Formula	Space group	Functional	Calculated smallest direct gap [eV]
GaAlSc2Cd2O8	Pm, #6	HSE06	3.578